| Compound | Space group | System | Method | Calculated band gap [eV] |
|---|---|---|---|---|
| O1-nickel dioxide | P-3m1, trigonal | under +3.6% shear between [1-100] and [0001] | DSH | 3.20 |